DFT results

[HSE06 on r2SCAN geometries] amorphous InGaZnO4 with a low mass density of 5.53 g cm⁻³, O atom (bonded to 1 In, 2 Ga and 1 Zn; 3.97 Å from the defect) at an O vacancy holding two H (charge 0; as two H on metals; the missing O was bonded to 2 In and 1 Zn; nearest metals In at 2.0 Å, Zn at 2.1 Å, In at 2.1 Å, Zn at 3.6 Å and Zn at 3.6 Å) (remark: such values missed their lab check; a learned potential made the glass): ¹⁷O quadrupole coupling constant (C_Q) = 4.09 MHz